AlSrLiH6 [F-43m] was studied in r2SCAN (remark: without LO-TO splitting), where its top optical phonon equals 1667 cm-1.
Within r2SCAN, CsBrO3 [R3m] (remark: without LO-TO splitting) is found to have a top optical phonon of 803 cm-1.
Within r²SCAN+rVV10, Ga2Ba5Se8 [Cmce] (remark: without LO-TO splitting) is found to have a top optical phonon of 293 cm-1.
HgK6Te4 [P6_3mc] was studied in r²SCAN+rVV10 (remark: without LO-TO splitting), where its top optical phonon equals 154 cm-1.
Within r2SCAN, Rb3Lu2As3O12 [C2/c] (remark: without LO-TO splitting) is found to have a top optical phonon of 928 cm-1.
Y(SeO3)F [P21/m] was studied in HSE06 (remark: without LO-TO splitting), where its top optical phonon equals 893 cm-1.
Within r2SCAN, InAlN2 [Pmc21] (remark: without LO-TO splitting) is found to have a top optical phonon of 723 cm-1.
AlBaH5 [Pna2_1] was studied in r2SCAN (remark: without LO-TO splitting), where its top optical phonon equals 1744 cm-1.